Simulation summary

hexagonal silicon nitride (Si3N4) (P63/m), β-Si3N4 structure, uniaxial strain perpendicular to (0001), in-plane lattice parameters fixed
functional: DFT (r2SCAN)
deformation energy ΔE at 36% strain in tension: 1143.1 meV/atom

glassy Ga2O3, O atom (bonded to 3 Ga; 2.82 Å from the defect) at an O vacancy (charge 0; the missing O was bonded to 4 Ga; nearest metals Ga at 1.4 Å, Ga at 2.0 Å, Ga at 2.1 Å, Ga at 2.2 Å and Ga at 3.4 Å)
functional: LAK on r2SCAN geometries
remark: such values missed their lab check; a learned potential made the glass; the sign means little, as η is near 1
¹⁷O quadrupolar coupling constant C_Q: 4.12 MHz

non-crystalline SiCN hydrogenated to 39 at.% H (cell formula Si36N22C28H54), reaction Si-N + NH3 → Si-NH2 + H-N of one molecule with one Si-N bond, a single 1.72 Å bond taken as typical, Si under attack has 2 Si–N and 2 Si–C bonds, leaving N bridges 3 Si with angles of 113° and 121° to the attacked bond
functional: PBE0-D3(BJ) on r2SCAN+rVV10 geometries
remark: the glass is a bond-switching model; the attacked bond doesn't fully break
theoretical zone-center band gap of the reacted supercell: 5.31 eV

isolated neutral He–V atom pair, unrestricted formalism, lowest electronic state obtained
functional: scalar-relativistic ωB97M-V
remark: unlike r2SCAN's
N↑ − N↓ at 0.2 Å separation: 1
N↑ − N↓ at 0.6 Å separation: 1
N↑ − N↓ at 1.1 Å separation: 3
N↑ − N↓ at 1.2 Å separation: 3
N↑ − N↓ at 1.3 Å separation: 3
N↑ − N↓ at 1.4 Å separation: 3

a free-standing (001) film of 6 cation layers cut from θ (C2/m) Al2O3, indexed on a 11.8 × 2.9 × 5.6 Å cell, 2×1 cell, with 3 H2O taken up on each face per 34 Å² cell
functional: r2SCAN+rVV10
remark: not checked against measurements; some molecules are loosely bound and turn easily; sensitive to the arrangement of H
interlayer spacing between cation layers 1 and 2 (numbered from the surface with the higher vacuum level): 2.609 Å
interlayer spacing between cation layers 2 and 3 (numbered from the surface with the higher vacuum level): 2.840 Å
interlayer spacing between cation layers 3 and 4 (numbered from the surface with the higher vacuum level): 2.606 Å
interlayer spacing between cation layers 4 and 5 (numbered from the surface with the higher vacuum level): 2.840 Å
interlayer spacing between cation layers 5 and 6 (numbered from the surface with the higher vacuum level): 2.610 Å

non-crystalline In–Ga–Zn oxide with [In]:[Ga]:[Zn] = 2:1:3, O atom (bonded to 2 In and 1 Ga at 1.85 to 2.34 Å), pristine structure from quench run 1
functional: r2SCAN with semicore states
remark: such values missed their lab check; a learned potential made the glass
¹⁷O quadrupolar coupling constant C_Q: -5.09 MHz

gallium nitride (GaN), phosphorus atom occupying a nitrogen lattice site (P_N), charge state 0
functional: DFT (r2SCAN)
Ga Bader charge (mean of 4 atoms, 2.2 Å from defect centre): 1.44 e
Bader atomic charge at a single Ga site (distance to defect centre: 3.2 Å): 1.63 e
N Bader charge (mean of 10 atoms, 3.3 Å from defect centre): -1.61 e
Bader atomic charge at a single Ga site (distance to defect centre: 3.7 Å): 1.62 e

RuO(hfac) adsorbed on Ru(0001), hfac: hexafluoroacetylacetonate
functional: rev-vdW-DF2
longest carbon-fluorine bond length in the adsorbate: 1.38 Å

non-crystalline In–Ga–Zn oxide with [In]:[Ga]:[Zn] = 2:1:2, In atom (bonded to 5 O and 1 H; to 5 O without the defect; 2.11 Å from the defect) at an O vacancy holding one H (charge -1; as H on metal; the missing O was bonded to 3 In and 1 Ga; nearest metals Ga at 1.6 Å, In at 2.2 Å, In at 2.4 Å, In at 2.5 Å and Ga at 3.4 Å)
functional: LAK on r2SCAN geometries
remark: such values missed their lab check, which had only other elements; a learned potential made the glass; it may ionize in a larger cell; metals trap two of the electrons, and in HSE06 such forms are almost never as stable as charge +1; includes a lasting rearrangement of the glass
C_Q(¹¹⁵In): -232 MHz

O-covered Mo(110) (0.50 ML, threefold sites, 2×1), surface Mo atom (bonded to O and 10 Mo, and to O of the adsorbate; 1.0 Å below the adsorbate-free surface's top heavy atom) beside intact adsorbed AlMe2(OiPr), at a coverage of 0.89/nm²
functional: r2SCAN on r2SCAN+rVV10 geometries
remark: at best metastable, as a reacted form is lower
ground-state QTAIM charge of Mo: 0.57 e
net Bader charge of the core-ionized molybdenum atom, core-hole charge included: 0.14 e

polar orthorhombic (Pca21) Hf0.5Zr0.5O2 with Ba on 3.12% of the cation sites and compensating vacancies on 1.56% of the O sites, (111) layer strained biaxially by +3%, random alloy modelled by a single Zr16Hf15BaO63 SQS, no domain walls, long axis as 1 and polarization direction as 3, fluorite taken as the nonpolar reference
functional: DFT (r2SCAN)
remark: not checked against measurements
e31: -5.70 C/m²
e32: -3.22 C/m²
e15: -0.78 C/m²
e24: 0.39 C/m²

cubic gallium arsenide (GaAs) (F-43m), under equibiaxial tensile strain in the (110) plane, relaxed along the normal
functional: RPBE
in-plane Cauchy stress (σ_1 + σ_2)/2 under 0.8% biaxial strain: 0.99 GPa
in-plane Cauchy stress (σ_1 + σ_2)/2 under 2% biaxial strain: 2.36 GPa
in-plane Cauchy stress (σ_1 + σ_2)/2 under 4% biaxial strain: 4.39 GPa
in-plane Cauchy stress (σ_1 + σ_2)/2 under 6% biaxial strain: 6.05 GPa
in-plane Cauchy stress (σ_1 + σ_2)/2 under 8% biaxial strain: 7.32 GPa
in-plane Cauchy stress (σ_1 + σ_2)/2 under 10% biaxial strain: 8.27 GPa

clean Cu(100), inhibitor layer of (dimethylamino)trimethylsilane (bound by SiMe3(NMe2) → SiC5H14N* + ½ H2), supercell area of 1.01 nm²
functional: rev-vdW-DF2//r2SCAN+rVV10
remark: r2SCAN+rVV10 missed its lab check on layers' densities and losses; the full layer is unfavourable at 200 °C and 100 Pa
reaction energy per added molecule from 1 to 2 per nm²: 0.02 eV

Yb-doped m-HfO2 (P21/c), 18.8 cat% Yb, with 4.69% compensating O vacancies, fully relaxed Hf26Yb6O61 supercell, one special quasi-random structure
functional: HSE06 on r2SCAN+rVV10 geometries
remark: not checked against measurements; the polar phase is strongly distorted; a more distorted form of the stress-free polar phase is lower
energy above the polar orthorhombic phase (Pca2_1): -36.3 meV per formula unit

Ge(001)-(2×1) with all other surface sites capped by H, reaction SiH2CH3* → SiH* + CH4(g) (elimination from an adsorbed fragment; the group's CH3 leaves with one of its own H atoms) at the two atoms of one dimer (Ge-SiH2CH3 and Ge-H), surface supercell of 2.56 nm²
functional: r2SCAN+rVV10
d(C–H) at the TS (bond formed): 1.52 Å
d(Si–C) at the TS (bond cleaved): 2.26 Å
d(Si–H) at the TS (bond cleaved): 1.52 Å
lower bound on the magnitude of the imaginary frequency at the transition state: 1176 cm⁻¹

SiOCH model surface of methylated a-SiO2 (2.8 Si-CH3/nm², 1.4 OH/nm²), reaction ethanedithiol → C2H5S2* + H* (by S-H scission, opening one of the surface's Si-O bonds; ethanedithiol = 1,2-ethanedithiol), cell footprint 1.45 nm², gas pressure set to 10 Pa
functional: transition-state theory on r2SCAN+rVV10
remark: this method missed its lab check on sticking probabilities; one patch of a glass that a learned potential made; the product can fall back, so it assumes a further step that takes 1 s; the slab may have a lower form
base-10 logarithm of the per-site net rate in s⁻¹ at 150 °C, assuming no competing reactions: -10.6
base-10 logarithm of the per-site net rate in s⁻¹ at 250 °C, assuming no competing reactions: -11.1
base-10 logarithm of the per-site net rate in s⁻¹ at 350 °C, assuming no competing reactions: -11.5
base-10 logarithm of the per-site net rate in s⁻¹ at 450 °C, assuming no competing reactions: -11.7